DFT results

formula	case	method	remark	result
an O vacancy near the interface of nitrided SiO2 on 4H-SiC(11-20)	3.4 Å into the amorphous SiO2 from interface 1, at a site bonded to 2 Si	DFT-HSE06	one site in one model; this method missed its lab check	effective U for charge state +1 -1.10 eV
substitutional N on an O site near the amorphous Al₂O₃/amorphous InGa₃Zn₂O₈ interface	mixed Al/Ga coordination (2 Al, 1 Ga), 1.8 Å inside a-Al₂O₃ from interface 1	DFT-HSE06	one site in one model; includes a wider rearrangement of the stack; this method missed its lab check	effective U for charge state +1 0.09 eV
near-interface V_Ge in a SiO₂/Si₀.₅Ge₀.₅(001) stack (Si₀.₅Ge₀.₅ strained to the Si lattice)	depth in Si₀.₅Ge₀.₅ = 2.1 Å relative to interface 1, first-shell neighbours 2×Ge, 2×Si	TASK	one site in one model; the defect moves or rebonds away from this site; includes a wider rearrangement of the stack; the carrier is trapped on other atoms nearby; its rebonding leaves an atom further out short of a bond; the same calculation in HSE06 missed its lab check	effective U for charge state -1 0.56 eV
interstitial H near the interface of Al2O3 on cation-terminated In0.5Ga0.5As(001)	0.6 Å into the amorphous Al2O3 from interface 1, the upper cation-terminated (001) face of In0.5Ga0.5As against Al2O3, bonded to 1 O at charge +1, bonded to 1 O at charge -1	HISS	one site in one model; includes a wider rearrangement of the stack; the H stays a proton, with its electrons on the stack's own atoms; not converged with the cell's size; the same calculation in HSE06 missed its lab check	effective U for charge state 0 -1.10 eV
V_O near the SiO₂/Si₀.₇₅Ge₀.₂₅(110) interface, Si₀.₇₅Ge₀.₂₅ strained to Si	d = 5.1 Å from interface 1 into a-SiO₂, local coordination 2 × Si	DFT-HSE06	one site in one model; the carrier is trapped on other atoms nearby; its rebonding leaves an atom further out short of a bond; the defect moves or rebonds away from this site; not converged with the cell's size; this method missed its lab check	effective U for charge state +1 -1.30 eV
O interstitial in 2:1:1 (In:Ga:Zn) amorphous In-Ga-Zn oxide	site whose relaxed q = 0 state is a peroxy group, bonds in Å: first O to Ga 2.05, In 2.49 and In 2.60, second O to In 2.15 and 2.21	DFT-HSE06	a learned potential made the glass; not checked against measurements, and a related check on crystals missed; a single hole may be bound too weakly; one site in one model; includes a lasting rearrangement of the glass; a lower form of another sort isn't counted	effective electron–electron correlation energy U -1.48 eV
near-interface V_Ga at HfO₂/GaN(0001)	in GaN, 6.1 Å from interface 1 (GaN (0001), Ga face, against HfO₂), 4 N neighbours	DFT-r2SCAN	one site in one model; the defect moves or rebonds away from this site; a broken-symmetry spin state; the same calculation in HSE06 missed its lab check	effective U for charge state +2 -0.30 eV; effective U for charge state +1 -0.14 eV
interstitial O near the interface of HfSiO4 on Si(001)	0.5 Å into the Si from interface 2, the lower (001) face of Si against HfSiO4, bonded to 3 Si at charge +2, bonded to 2 Si at charge -2	TASK	one site in one model; its rebonding leaves an atom further out short of a bond; the same calculation in HSE06 missed its lab check	effective U for charge state -1 -3.04 eV
V_Al near the SiO₂/Al₀.₂₅Ga₀.₇₅N interface on the polar faces of Al₀.₂₅Ga₀.₇₅N	3.9 Å into Al₀.₂₅Ga₀.₇₅N from interface 2, N-polarity (0001̄) face of Al₀.₂₅Ga₀.₇₅N touching SiO₂, 4 bonds to N	HISS	one site in one model; the defect moves or rebonds away from this site; not converged with the cell's size; a broken-symmetry spin state; the same calculation in HSE06 missed its lab check	effective U for charge state +2 -0.57 eV; effective U for charge state +1 0.31 eV
an O vacancy near the interface of orthorhombic HfO2(100) on amorphous SiO2	5.7 Å into the amorphous SiO2 from interface 1, at a site bonded to 2 Si	DFT-r2SCAN	one site in one model; includes a wider rearrangement of the stack; the same calculation in HSE06 missed its lab check	effective U for charge state +1 -0.97 eV
substitutional N on an O site near the amorphous Al₂O₃/amorphous InGaZn₄O₇ interface	d = 5.2 Å from interface 1 into a-Al₂O₃, local coordination 3 × Al	DFT-r2SCAN	one site in one model; the same calculation in HSE06 missed its lab check	effective U for charge state 0 0.20 eV
an N vacancy near the interface of Si3N4 on the polar faces of Al0.25Ga0.75N	1.5 Å into the amorphous Si3N4 from interface 1, the metal face, (0001), of Al0.25Ga0.75N against Si3N4, at a site bonded to 1 Ga + 2 Si	TASK	one site in one model; the defect moves or rebonds away from this site; not converged with the cell's size; the same calculation in HSE06 missed its lab check	effective U for charge state 0 -0.50 eV
nitrogen vacancy near the Al₂O₃/Al₀.₂₅Ga₀.₇₅N(0001) interface	in Al₀.₂₅Ga₀.₇₅N, 3.5 Å from interface 2 (Al₀.₂₅Ga₀.₇₅N (0001̄), N face, against Al₂O₃), 4 Ga neighbours	TASK	one site in one model; not converged with the cell's size; the same calculation in HSE06 missed its lab check	effective U for charge state +2 -0.30 eV
a Si vacancy near the interface of Si2N2O on Si(001)	9.0 Å into the Si from interface 2, at a site bonded to 4 Si	DFT-r2SCAN	one site in one model; the defect moves or rebonds away from this site; the same calculation in HSE06 missed its lab check	effective U for charge state -2 0.68 eV
self-trapped holes (a peroxide at charge +2) in amorphous InGaZnO4 of low density (5.53 g/cm³)	within a few Å of an O atom contributing to the VBM, initially fourfold coordinated by Ga (1.95 Å) and Zn (1.97, 2.04, 2.08 Å)	HSE06 (relaxed in HSE06)	a learned potential made the glass; not checked against measurements, and a related check on crystals missed; one site in one model; includes a lasting rearrangement of the glass; a lower form of another sort isn't counted	effective electron–electron correlation energy U -1.65 eV
O interstitial in 2:1:2 (In:Ga:Zn) amorphous In-Ga-Zn oxide	site whose relaxed geometry at charge 0 is a peroxide anion, cation neighbors Zn at 1.94 and 1.95 Å for one O, Ga at 1.90 Å and Zn at 2.10 Å for its partner	DD-PBE0	a learned potential made the glass; not checked against measurements, and a related check on crystals missed; a single hole may be bound too weakly; one site in one model; includes a lasting rearrangement of the glass; a lower form of another sort isn't counted	effective electron–electron correlation energy U -1.16 eV